Calculated properties

When a surface Ru atom (bonded to 9 Ru, and to Ga of the adsorbate; 1.2 Å below the adsorbate-free surface's top heavy atom) beside reacted GaCl3 (split into ClGa (on Ru) and 2 × Cl (on Ru)) on O(2×2)/Ru(0001) surface with hcp-site O at 1/4 ML coverage (adsorbed at a surface density of 0.99 × 10¹⁴ per cm²) is calculated with PBEsol ΔSCF on r2SCAN+rVV10 geometries (remark: its lab check passed, but had no case like this; other products may be lower), the core-level Ru 3d5/2 binding energy (from the Fermi level, calibrated to one measured line) is 279.45 eV and the core-level Ru 3d5/2 binding-energy shift (relative to the substrate's own line) is -0.54 eV.